formula	case	functional	remark	incorporation energy (negative if favorable) [eV]
biaxially strained (+1.5%) clean Si(001)-(2×1)	reaction Al (adatom) + Si (top layer) → Al (top layer) + Si (adatom) (incorporation of an adatom), 2.44 nm² cell	r²SCAN+rVV10	not checked against measurements; includes a change in the dimers' buckling and spins	-0.16